Computed values

clean In0.5Ga0.5As(110) surface, N atom (in F2N; bonded to 2 F, and to As of the surface) of reacted NF3 (split into F2N (on As) and F (on Ga and In)), areal coverage of 0.69 per square nanometer by r²SCAN on r²SCAN+rVV10 geometries (remark: the alloy is an ordered stand-in; other products may be lower; less sure, as electrons probably drifted into a level that the hole pulls down) → Bader charge of N with the core hole (hole charge included) 0.05 e, extra electrons in the adsorbate's Bader volumes with the core hole relative to the ground state (overestimate of charge transfer) 0.62
amorphous In-Ga oxide (In:Ga = 1:1), O atom (bonded to 1 In and 2 Ga; 3.46 Å from the defect) at an O vacancy with one H 3.2 Å away (charge -1; as H on metal; the missing O was bonded to 3 In and 1 Ga; the metals nearest to the vacant site are Ga at 1.7 Å, In at 1.8 Å, In at 2.5 Å, Ga at 3.6 Å and Ga at 3.7 Å) by LAK on r²SCAN geometries (remark: such values missed their lab check; a learned potential made the glass; metals trap two of the electrons, and in HSE06 such forms are almost never as stable as charge +1) → ¹⁷O QCC (C_Q) 4.45 MHz